DFT results

Within MACE-MPA-0 (machine-learned potential), PbGe3Te4 in R-3m is found to have an atomic volume of 29.1 Å3/atom. MgHgZn2Te4 in Amm2 was studied in CHGNet 0.3.0+D3(BJ) (machine-learned potential), where its atomic volume equals 30.9 Å3/atom. Within MACE-MPA-0 (machine-learned potential), Ba2FeNbO6 in P4/mmm (P4/mmm starting geometry) is found to have a lowest zone-center optical phonon frequency (negative if imaginary) of -112.8 cm^-1. CClN in Pmmn (external pressure of 1.5 GPa) was studied in DD-r2SCANH, where its calculated smallest direct gap equals 9.595 eV. C6H16ClN in P31c (at 1.5 GPa) was studied in HSE06+D3(BJ), where its calculated bandgap equals 7.53 eV. InGa7Se5S3 in P3m1 was studied in rev-vdW-DF2, where its atomic volume equals 24.3 Å3/atom. stibivanite (Sb2VO5) in C2/c (FM) was studied in mTASK, where its largest local magnetic moment (spin contribution) equals 1.214 Bohr magnetons. Within rSCAN, BaIrGeO6 in P312 (ε_biax = +2% in the (0001) plane) is found to have a mean density of states in a window of roughly ±0.2 eV centred on EF of 0.890 states/eV per atom and a largest local magnetic moment (spin contribution) of 0.000 Bohr magnetons. Within r2SCAN-L, Pd3In2 in P-3m1 is found to have an atomic volume of 19.3 Å3/atom. TiPt8 in I4/mmm was studied in DFT-PBEsol, where its mean density of states in a window of roughly ±0.2 eV centred on EF equals 0.909 states/eV per atom. Within DFT-PBEsol, LiBa2CuAs2 in P-6m2 is found to have a G_VRH of 32.98 GPa, a VRH Young's modulus of 80.59 GPa, a C11 of 98.46 GPa, a C12 of 25.02 GPa and a C13 of 28.55 GPa. Within DFT-PBEsol, SrZn3Ga in I4mm (ε_biax = -0.75% in the (110) plane) is found to have a mean density of states in a window of roughly ±0.2 eV centred on EF of 0.447 states/eV per atom, a strain-induced change in total energy of 0.832 meV/atom and a mean biaxial stress (tension positive) of -0.730 GPa.